Simulation summary

With LDA, we obtain for tetragonal Co4BC (space group I422) a net magnetic moment μ of 0.5 μB per atom.
With PBEsol, we obtain for Heusler SnFeRu2 a net magnetic moment μ of 1.0 μB per atom. When it is measured, the saturation moment per atom is 0.825 μB (Heusler, 77 K, in a field of 7 kOe).
With LDA, we obtain for tetragonal Rh-Cu compound Rh2Cu (space group I4/mcm) ((100) biaxial strain, ε = +1.5%) a net magnetic moment μ of 0.4 μB per atom.
Calculations on orthorhombic FeCoB2 (iron cobalt boride) (space group Pmc21) (+2.4% [001] uniaxial strain) with PBE yield a net magnetic moment μ of 0.3 μB per atom.
With PBEsol, we obtain for trigonal Pt-Ni-Fe compound PtNi2Fe3 (space group P3m1) (using the CoNi2Fe3 cell parameters) (remark: doubtful: the cells may differ in a second way, such as a distortion that only some of them made, so their differences needn't come from the stated change) a net magnetic moment μ of 1.4 μB per atom.
Calculations on hexagonal MnFeAs (manganese iron arsenide) (space group P-62m) with PBE yield a net magnetic moment μ of 1.5 μB per atom.
With PBEsol, we obtain for Nb2WMoO8 (space group C2/m) a net magnetic moment μ of 0.0 μB per atom.
Calculations on cubic CaCo3Pt4O12 (calcium cobalt platinum oxide) (space group Im-3) with PBE+U yield a net magnetic moment μ of 0.5 μB per atom.